- stibioclaudetite (SbAsO3) [#14]: DD-r²SCANH with spin-orbit coupling excess of the least direct gap over the band gap by DD-r2SCANH 0.10 eV
- CsAlBr4 [#62]: DD-r²SCANH with spin-orbit coupling excess of the least direct gap over the band gap by DD-r2SCANH 0.00 eV